Simulation summary

W2SSe3 [P3m1], neutral S interstitial, 24-atom cell, from the pure elements
functional: optB88-vdW
remark: doubtful: it includes the strain energy of another functional's geometry
defect formation energy: 3.55 eV

MnCo2Si, (110) film, about 8 Å thick, with Ni for the outermost Co
functional: DFT-PBEsol
mean distance to the nearest neighbour: 2.370 Å
height between the outermost atoms: 6.226 Å
distance from a replaced site to the nearest atom of the rest of the film: 2.336 Å

C2NbSc [R-3m], neutral carbon vacancy, -0.5% biaxial strain in the (0001) plane (cubic {111}), 28-atom supercell, referenced to the pure elements
functional: rev-vdW-DF2
remark: doubtful: it includes the strain energy of another functional's geometry
defect formation energy: 0.68 eV

cubic perovskite F3MgRb, neutral magnesium vacancy, 35 atoms per supercell
functional: DFT-PBE
net spin moment of the cell: 2 μB
largest spin moment on one atom: 0.188 μB